Calculated properties

optB88-vdW predicts that NbWTe4 (P-6m2) has a near-Fermi-level density of states (DOS, window half-width ≈ 0.2 eV) of 0.535 states/eV per atom. DFT (r2SCAN) gives Co2GeSi2 (I4/mmm) a near-Fermi-level density of states (DOS, window half-width ≈ 0.2 eV) of 0.627 states/eV per atom. DFT (r2SCAN) predicts that Cu2NiSn (F-43m) (at 5 GPa) has a near-Fermi-level density of states (DOS, window half-width ≈ 0.2 eV) of 0.357 states/eV per atom and a Fermi velocity averaged over the Fermi surface of 9.048 10⁵ m/s. DFT-PBE gives EuZn2Ge2 (P4/nmm) (applied [110]–[001] shear of +4.5%) (remark: doubtful) a near-Fermi-level density of states (DOS, window half-width ≈ 0.2 eV) of 0.475 states/eV per atom and a DOS spin polarization near EF of 55.13 %. DFT (r2SCAN) predicts that α-Ga has a near-Fermi-level density of states (DOS, window half-width ≈ 0.2 eV) of 0.159 states/eV per atom and a Fermi velocity averaged over the Fermi surface of 8.291 10⁵ m/s. LDA (VWN) gives Fe4N (Pm-3m) (+1% strain along the [001] axis, no transverse cell relaxation) a near-Fermi-level density of states (DOS, window half-width ≈ 0.2 eV) of 1.139 states/eV per atom, a DOS spin polarization near EF of -26.59 % and a largest local magnetic moment (spin contribution) of 2.823 Bohr magnetons. When unstrained Fe4N (Pm-3m) is measured, the ordered moment is 3 μB (for Fe, corner site). DFT (r2SCAN) predicts that NiAgCu2 (P2) (+1.5% biaxial strain in the (001) plane) has a near-Fermi-level density of states (DOS, window half-width ≈ 0.2 eV) of 0.492 states/eV per atom. r2SCAN+rVV10 gives AuAlTe2 (P-3m1) a near-Fermi-level density of states (DOS, window half-width ≈ 0.2 eV) of 0.319 states/eV per atom and a Fermi velocity averaged over the Fermi surface of 6.431 10⁵ m/s. DFT-PBE gives VPt3 (Pm-3m) (on the lattice of VZn3) a near-Fermi-level density of states (DOS, window half-width ≈ 0.2 eV) of 1.016 states/eV per atom, a Fermi velocity averaged over the Fermi surface of 2.767 10⁵ m/s, a DOS spin polarization near EF of 72.06 %, a largest local magnetic moment (spin contribution) of 1.384 Bohr magnetons, an intraband plasma frequency ωp (isotropic average) of 4.695 eV and a product of resistivity and electron mean free path, averaged over directions of 8.275 10⁻¹⁶ Ω m². Measurements on unstrained VPt3 (phase not stated) find an ordered moment of 1 μB (for V, 1.7 K, atomically ordered). DFT-PBEsol gives B2 RuTa (Pm-3m) a near-Fermi-level density of states (DOS, window half-width ≈ 0.2 eV) of 1.496 states/eV per atom and a Fermi velocity averaged over the Fermi surface of 3.475 10⁵ m/s. revPBE predicts that VNbC2 (P-6m2) (-2% (0001) biaxial strain) has a near-Fermi-level density of states (DOS, window half-width ≈ 0.2 eV) of 0.594 states/eV per atom, a Fermi velocity averaged over the Fermi surface of 3.436 10⁵ m/s, a strain energy Es of 12.54 meV atom⁻¹ and an avg. in-plane stress (+ = tension) of -9.933 GPa. DFT (r2SCAN) gives Ni2In3 (P-3m1) (at 4 GPa) a near-Fermi-level density of states (DOS, window half-width ≈ 0.2 eV) of 0.299 states/eV per atom.